Calculated properties

Crystal  System  Method  Remark  Thermochemical threshold energy at 0 K [eV]
gas-phase dissociative ionization e⁻ + InMe3(C2H4) → InMe3⁺ + C2H4 + 2 e⁻  -  CCSD(T)//ωB97X-D3(BJ)  not checked against measurements  8.36
dissociative attachment process e + PdOCl → O + PdCl⁻ in the gas phase  -  PBE0-D3(BJ)//ωB97X-D3(BJ)  not checked against measurements  0.66
gas-phase dissociative ionization e⁻ + GeMe2Br → GeMeBr + CH3⁺ + 2 e⁻  -  r2SCAN-D4//ωB97X-D3(BJ)  not checked against measurements  11.86
the gas-phase dissociative electron attachment e⁻ + NO3 → NO2 + O⁻  parent molecule: the neutral radical of the nitrato ligand  r2SCAN-D4//ωB97X-D3(BJ)  not checked against measurements  0.98
gas-phase dissociative ionization e⁻ + MgCl(OtBu) → Mg(OtBu)⁺ (rearranged) + Cl + 2 e⁻  -  PBE0-D3(BJ)//ωB97X-D3(BJ)  not checked against measurements  11.78
gas-phase dissociative ionization e⁻ + GeMe3(NC4H8) → GeMe3 + NC4H8⁺ (rearranged) + 2 e⁻  ligand: pyrrolidino  B2GP-PLYP-D3(BJ)//ωB97X-D3(BJ)  not checked against measurements  8.47
the gas-phase dissociative electron attachment e⁻ + MoO2Cl(NMe2) → MoOCl(NMe2) + O⁻  -  ωB97M-V//ωB97X-D3(BJ)  not checked against measurements; a ground state's spin is unsure  4.81
gas-phase electron-impact dissociative ionization e + Rh(O)H → RhO⁺ + H + 2e  -  PBE0-D3(BJ)//ωB97X-D3(BJ)  not checked against measurements  11.18